| compound | case | method | remark | highest-frequency H vibrational mode (harmonic) [1/cm] | net Bader charge of H [e] |
|---|---|---|---|---|---|
| oxygen vacancy occupied by one hydrogen atom in amorphous InGaZnO4 (quench rate 270 K/ps) | q = +1, H–In = 1.78 Å, H–Zn = 1.80 Å, nearest O at 2.55 Å from H | r²SCAN | a learned potential made the glass; this method's wavenumbers just missed their lab check | 1699 | -0.40 |
| H_i in a-In-Ga-Zn-O (In:Ga:Zn = 10:1:1) | In–H configuration (1.76 Å), 2.79 Å between H and the closest O, charge state q = -1 | r²SCAN | a learned potential made the glass; this method's wavenumbers just missed their lab check | 1605 | -0.39 |
| H_i in a-In-Ga-Zn-O (In:Ga:Zn = 2:1:1) | q = -1, H–In = 1.88 and 1.93 Å, nearest O at 2.52 Å from H | r²SCAN | a learned potential made the glass; this method's wavenumbers just missed their lab check | 1546 | -0.45 |
| H_O (one H on an O site) in amorphous In-Ga-Zn oxide with In:Ga:Zn = 4:1:1 | q = -1, H–Ga = 1.63 Å, H–In = 1.93 Å, nearest O at 2.39 Å from H | r²SCAN | a learned potential made the glass; this method's wavenumbers just missed their lab check | 1736 | -0.48 |
| interstitial H in amorphous In-Ga-Zn oxide (In:Ga:Zn = 1:4:1) | charge -1, with H bonded to Ga at 1.66 Å, Zn at 1.84 Å, and 2.49 Å from the nearest O | r²SCAN | a learned potential made the glass; this method's wavenumbers just missed their lab check | 1536 | -0.46 |
| single H substituting for one O in amorphous Ga–Zn oxide of composition Ga:Zn = 1:5 | q = -1, H–Zn = 1.67 Å, H–Ga = 1.79 Å, nearest O at 2.55 Å from H | r²SCAN | a learned potential made the glass; this method's wavenumbers just missed their lab check | 1499 | -0.44 |
| H_O (one H on an O site) in amorphous In-Ga-Zn oxide with In:Ga:Zn = 5:1:6 | charge state -1, H–Zn bonds 1.63 and 1.65 Å, H–In bond 2.40 Å, shortest H–O distance 2.45 Å | r²SCAN | a learned potential made the glass; this method's wavenumbers just missed their lab check | 1645 | -0.45 |
| H_i in a-In-Ga-Zn-O (In:Ga:Zn = 2:3:1) | q = -1, H–Ga = 1.70 Å, H–In = 2.16 Å, nearest O at 2.48 Å from H | r²SCAN | a learned potential made the glass; this method's wavenumbers just missed their lab check | 1443 | -0.47 |
| interstitial H in amorphous In-Zn oxide (In:Zn = 1:1) | charge -1, with H bonded to Zn at 1.69 Å, Zn at 1.84 Å, In at 2.20 Å, and 2.67 Å from the nearest O | r²SCAN | a learned potential made the glass; this method's wavenumbers just missed their lab check | 1402 | -0.48 |
| H_i in a-In-Ga-Zn-O (In:Ga:Zn = 3:1:2) | q = -1, H–In = 1.78 Å, H–Zn = 1.82 Å, nearest O at 2.46 Å from H | r²SCAN | a learned potential made the glass; this method's wavenumbers just missed their lab check | 1658 | -0.42 |
| H_i in a-In2O3 | q = -1, H–In = 1.94 and 2.08 Å, nearest O at 2.66 Å from H | r²SCAN | a learned potential made the glass; this method's wavenumbers just missed their lab check | 1238 | -0.47 |
| H interstitial in amorphous In-Zn-O (In:Zn = 1:3) | charge -1, with H bonded to Zn at 1.68 Å, In at 1.86 Å, Zn at 2.24 Å, and 2.40 Å from the nearest O | r²SCAN | a learned potential made the glass; this method's wavenumbers just missed their lab check | 1604 | -0.45 |
| H_i in a-Ga2O3 | q = -1, H–Ga = 1.58 and 2.06 Å, nearest O at 2.49 Å from H | r²SCAN | a learned potential made the glass; this method's wavenumbers just missed their lab check | 1857 | -0.43 |
| H_O (one H on an O site) in amorphous In-Sn-Zn oxide with In:Sn:Zn = 1:1:1 | q = +1, H–Sn = 1.84 Å, H–In = 2.06 Å, nearest O at 2.70 Å from H | r²SCAN | a learned potential made the glass; this method's wavenumbers just missed their lab check | 1510 | -0.47 |
| single H substituting for one O in amorphous In–Ga oxide of composition In:Ga = 2:1 | q = -1, H–Ga = 1.57 Å, H–In = 2.28 Å, nearest O at 2.60 Å from H | r²SCAN | a learned potential made the glass; this method's wavenumbers just missed their lab check | 1896 | -0.46 |
| an O vacancy holding one H in amorphous In-Ga-Zn oxide (In:Ga:Zn = 1:2:1) | charge +1, with H bonded to Zn at 1.70 Å, Zn at 1.71 Å, and 2.87 Å from the nearest O | r²SCAN | a learned potential made the glass; this method's wavenumbers just missed their lab check | 1450 | -0.45 |